| Formula | Space group | Theory | Remark | Formation energy [eV/atom] |
|---|---|---|---|---|
| Cd2YPt | Cmcm | optB88-vdW | doubtful: it includes the strain energy of another functional's geometry | -0.66 |
| FeCo8 | #139 | DFT-PBEsol | - | 0.02 |
| La5ScSb6 | #12 | DFT-r2SCAN | - | -1.43 |
| KBaGeO3F | P-6m2 | DFT-PBEsol | - | -2.19 |